First-principles data

LC-ωPBE-D3(BJ)/SMD//B3LYP-D4 with no outer waters run on the aqueous equilibrium [Bi(H2O)8]³⁺ + NH3 ⇌ [Bi(NH3)(H2O)7]³⁺ + H2O (remark: the same calculation in ωB97M-V/SMD missed its lab check; the method's mean absolute error on like measurements is 8.8 log units) finished: log10 K_assoc at T = 25 °C = 5.4
PBE0-D3(BJ)/SMD//B3LYP-D4 with 12 explicit outer waters run on the aqueous equilibrium [Ru(H2O)6]³⁺ + C2H4O7P2⁴⁻ ⇌ [Ru(C2H5O7P2)(OH)(H2O)3]⁻ + 2 H2O, ligand, in any protonation state: 1-hydroxyethane-1,1-diphosphonate (remark: the same calculation in ωB97M-V/SMD missed its lab check; the method's mean absolute error on like measurements is 2.2 log units) finished: log10 K_assoc at T = 25 °C = 24.3
PBE0-D3(BJ)/SMD//B3LYP-D4 with no outer waters run on the aqueous equilibrium [Ce(H2O)9]⁴⁺ + H2PO4⁻ ⇌ [Ce(H2PO4)(H2O)8]³⁺ + H2O, ligand, in any protonation state: phosphate (remark: the same calculation in ωB97M-V/SMD missed its lab check; the method's mean absolute error on like measurements is 8.8 log units) finished: log10 K_assoc at T = 25 °C = 12.6
r2SCAN-D4/SMD//B3LYP-D4 with no outer waters run on aqueous equilibrium [Zr(H2O)8]⁴⁺ + F⁻ ⇌ [ZrF(H2O)7]³⁺ + H2O (remark: the same calculation in ωB97M-V/SMD missed its lab check; the method's mean absolute error on like measurements is 8.8 log units) finished: log10 K_assoc at T = 25 °C = 29.3
ωB97M-V/C-PCM//B3LYP-D4 with no outer waters run on ligand substitution [Fe(H2O)6]²⁺ + C2H8N2 ⇄ [Fe(C2H8N2)(H2O)4]²⁺ + 2 H2O in aqueous medium, ligand, in any protonation state: ethylenediamine (remark: the same calculation in ωB97M-V/SMD missed its lab check) finished: log10 K_assoc at T = 25 °C = 12.4
PBE0-D3(BJ)/SMD//B3LYP-D4 with 12 explicit outer waters run on ligand substitution [Cd(H2O)7]²⁺ + C2H3N3 ⇄ [Cd(C2H3N3)(H2O)5]²⁺ + 2 H2O in aqueous medium, ligand, in any protonation state: 1,2,4-triazole (remark: the same calculation in ωB97M-V/SMD missed its lab check; the method's mean absolute error on like measurements is 2.2 log units) finished: log10 K_assoc at T = 25 °C = 5.1
DLPNO-CCSD(T)/CBS//B3LYP-D4 plus ωB97M-V/SMD solvation with no outer waters run on the aqueous equilibrium [YF(H2O)7]²⁺ + F⁻ ⇌ [YF2(H2O)6]⁺ + H2O (remark: the same calculation in ωB97M-V/SMD missed its lab check; the method's mean absolute error on like measurements is 9.5 log units) finished: log10 K_assoc at T = 25 °C = 17.2
r2SCAN-D4/SMD//B3LYP-D4 with no outer waters run on reaction [PdCl(H2O)3]⁺ + Cl⁻ ⇌ [PdCl2(H2O)2] + H2O in aqueous solution (remark: the same calculation in ωB97M-V/SMD missed its lab check; the method's mean absolute error on like measurements is 8.8 log units) finished: log10 K_assoc at T = 25 °C = 15.1
r2SCAN-D4/SMD//B3LYP-D4 with 12 explicit outer waters run on the aqueous equilibrium [Fe(NH3)(H2O)5]³⁺ + NH3 ⇌ [Fe(NH3)2(H2O)4]³⁺ + H2O (remark: the same calculation in ωB97M-V/SMD missed its lab check; the method's mean absolute error on like measurements is 1.9 log units) finished: log10 K_assoc at T = 25 °C = 4.5
ωB97M-V/SMD//B3LYP-D4 with 12 explicit outer waters run on ligand substitution [Ru(H2O)6]³⁺ + C3H6NO3⁻ → [Ru(C3H6NO3)(H2O)4]²⁺ + 2 H2O in water, ligand, in any protonation state: L-serinate (remark: this method missed its lab check; the method's mean absolute error on like measurements is 1.8 log units) finished: log10 K_assoc at T = 25 °C = 13.0, ΔG°_rxn(25 °C) = -74.0 kJ mol⁻¹
LC-ωPBE-D3(BJ)/SMD//B3LYP-D4 with no outer waters run on ligand substitution [Co(H2O)6]²⁺ + C3H5O3⁻ ⇄ [Co(C3H5O3)(H2O)5]⁺ + H2O in aqueous medium, ligand, in any protonation state: L-lactate (remark: the same calculation in ωB97M-V/SMD missed its lab check; the method's mean absolute error on like measurements is 8.8 log units) finished: log10 K_assoc at T = 25 °C = 5.5
ωB97M-V/SMD//B3LYP-D4 with 12 explicit outer waters run on ligand substitution reaction [Ga(H2O)6]³⁺ + NH3 → [Ga(NH3)(H2O)5]³⁺ + H2O in water (remark: this method missed its lab check; the method's mean absolute error on like measurements is 1.8 log units) finished: log10 K_assoc at T = 25 °C = 4.5, ΔG°_rxn(25 °C) = -25.7 kJ mol⁻¹